[r2SCAN meta-GGA] Al1 In1 S3 (P6_1, hexagonal): principal component of the electric field gradient at the indium site = -4.21 ×10²¹ V/m², EFG asymmetry (In) = 0.39, abs(CQ) for In = 78.7 MHz, highest nuclear quadrupole resonance frequency of indium = 13.0 MHz, principal component of the electric field gradient at the aluminum site = -1.06 ×10²¹ V/m², EFG asymmetry (Al) = 0.72
[r2SCAN meta-GGA] In3 Pt1 Sr1 (I4mm, tetragonal): avg. Bader vol. (Sr) = 20.7 Å^3, avg. Bader vol. (Pt) = 30.0 Å^3, avg. Bader vol. (In) = 25.9 Å^3
[r2SCAN meta-GGA] Ag2 Po1 (P2_1/c, monoclinic): Ag 4d PDOS at EF (states/eV/Ag atom) = 0.014, Po 6p PDOS at EF (states/eV/Po atom) = 0.13
[r2SCAN meta-GGA] Ag3In(PO4)2 (C2/m): average partial charge on silver by Bader partitioning = 0.71 e, average partial charge on indium by Bader partitioning = 2.13 e, average partial charge on phosphorus by Bader partitioning = 3.86 e, average partial charge on oxygen by Bader partitioning = -1.50 e
[r²SCAN shifted to the HSE06 gap] CuInS2 (Pnma): refractive index extrapolated to infinite wavelength = 3.04, high-frequency dielectric constant = 9.24, optical constant n at 589 nm = 3.65, long-wavelength Δn = 0.238, birefringence at 589 nm = 0.619, photon energy hν at the 1 per micron onset of direct absorption = 1.43 eV; vs expt.: CuInS2 (I-42d): size of the birefringence 0.0082 (ne < no); CuInS2 (chalcopyrite, I-42d): refractive index 2.6, electronic permittivity 6.3 (from refractive index squared)
[r2SCAN meta-GGA] Pt4 Ti3 Zn2 (C2/m, monoclinic): density of states at the Fermi energy = 0.72 per eV per atom
[r2SCAN meta-GGA] ZrNi4Al3 (R-3m) (remark: metallic, and in good metals electrons carry most of the heat): bulk-to-shear modulus ratio = 2.32, speed of longitudinal sound waves = 6.20 km s⁻¹, S-wave velocity VS = 3.24 km s⁻¹, Debye velocity = 3.63 km s⁻¹, Debye temp. = 457 K, minimum phonon thermal conductivity = 1.3 W/m·K
[r2SCAN meta-GGA] Cu2 F9 Na1 Rb3 (P-3m1, trigonal): energy separation to the next valence band of the same spin = 0.93 eV